Computed values

monoclinic Na₂ThTe₃ (C2/m) by r2SCAN+rVV10 => ΔE(VB1–VB2) 0.00 eV
triclinic C₁₇H₁₃Cl₂NO₄ (P1̄) by r2SCAN+rVV10 => ΔE(VB1–VB2) 0.01 eV